Calculated properties

HSE06 hybrid DFT predicts that Ba3Ga2N4(111) surface (Pnna, orthorhombic) (Ba termination above Ga and N, from the bulk band edges) has an electron affinity of -0.15 eV.
r2SCAN+rVV10 predicts that Ba3P2O(110) surface (Pbam, orthorhombic) (Ba termination above Ba and P, from the bulk band edges) has an electron affinity of 1.12 eV.
HSE06 hybrid DFT predicts that the (010) surface of In4As3P (Pmm2) (ending in InP over InAs, from the bulk band edges) has an electron affinity of 4.67 eV.
r2SCAN meta-GGA gives the (10-10) surface of Ca9Sn3O2 (P-3m1) (ending in CaSn over 2 Ca, from the bulk band edges) an electron affinity of 3.15 eV.
HSE06 hybrid DFT predicts that the (10-14) surface of MgCdTeSe (R3m) (ending in Cd over Te, from the bulk band edges) has an electron affinity of 3.44 eV.
HSE06 hybrid DFT gives the (231) surface of BeB2C2 (Pmmn) (ending in BeB4 over BeC4 and BeB4, from the bulk band edges) an electron affinity of 4.34 eV.
HSE06 hybrid DFT gives Ga2Ge2O7(100) surface (P21/c, monoclinic) (O termination above Ga, from the bulk band edges) an electron affinity of 5.31 eV.
r2SCAN+rVV10 predicts that ordered Mg0.5Hg0.25Cd0.25Se(101) surface (I-42m, tetragonal) (a half layer of Se termination above Hg, from the bulk band edges) has an electron affinity of 5.11 eV.
HSE06 hybrid DFT gives K4(H6TeO6)(P4O12)·2H2O(001) surface (C2/c, monoclinic) (H termination above O, KHO (out of KH2O3) and OP, from the bulk band edges) an electron affinity of 2.11 eV.
r2SCAN meta-GGA predicts that ordered Mg0.25Zn0.75S(110) surface (P-43m, cubic) (Zn2S2 termination above MgZnS2, from the bulk band edges) has an electron affinity of 3.70 eV.
HSE06 hybrid DFT gives the (010) surface of Ag2PdIrF8 (P-1) (ending in Ag over F, from the bulk band edges) an electron affinity of 5.71 eV.
HSE06 hybrid DFT gives ordered MgTe0.75S0.25(010) surface (Pmn21, orthorhombic) (Mg2Te2 termination above MgS, from the bulk band edges) an electron affinity of 3.19 eV.
r2SCAN+rVV10 gives Sr6Se5S(10-1) surface (C2/m, monoclinic) (Sr6Se5S termination above Sr6Se5S, from the bulk band edges) an electron affinity of 2.17 eV.
r2SCAN+U gives the (110) surface of Sr2AlMoO6 (I4/mmm) (ending in Sr2O2 over AlMoO4, from the bulk band edges) an electron affinity of 1.80 eV.
HSE06 hybrid DFT predicts that the (100) surface of SrVN2 (P21/c) (ending in Sr over N, from the bulk band edges) has an electron affinity of 0.26 eV.
HSE06 hybrid DFT gives C5H10CuO6(100) surface (P21, monoclinic) (H (out of CuH2) termination above O (out of CO), H (out of HO), O (out of HO), HO, C (out of CO), O, H, CuH (out of CuH2) and H, from the bulk band edges) an electron affinity of 3.02 eV.
r2SCAN meta-GGA predicts that the (001) surface of tetragonal scheelite BiVO4 (I41/a) (ending in 2 O over BiV, from the bulk band edges) has an electron affinity of 5.01 eV.
HSE06 hybrid DFT gives K2PbNi(NO2)6(100) surface (Fm-3, cubic) (2 O termination above a half layer of K and N, from the bulk band edges) an electron affinity of 3.23 eV.
r2SCAN+rVV10 gives Na2AuBi(310) surface (Cmcm, orthorhombic) (Na termination above Bi, Na and 2 Au, from the bulk band edges) an electron affinity of 2.17 eV.
r2SCAN+rVV10 gives ordered MgSnAs0.5P1.5(001) surface (C2, monoclinic) (a half layer of As termination above Mg, from the bulk band edges) an electron affinity of 3.29 eV.
r2SCAN meta-GGA gives α-ZnP2(101) surface (P43212, tetragonal) (Zn (out of ZnP) termination above P (out of ZnP) and P, from the bulk band edges) an electron affinity of 3.72 eV.
r2SCAN meta-GGA gives the (100) surface of SrCu2O2 (I41/amd) (ending in half a plane of Cu over SrCuO2, from the bulk band edges) an electron affinity of 1.63 eV.
r2SCAN+rVV10 gives ordered Mg0.2Hg0.4Cd0.4Te(1110) surface (I-4m2, tetragonal) (MgHg2Cd2Te5 termination above MgHg2Cd2Te5, from the bulk band edges) an electron affinity of 4.68 eV.
r2SCAN+rVV10 gives BiInS3(102) surface (Pnma, orthorhombic) (S termination above Bi, from the bulk band edges) an electron affinity of 4.44 eV.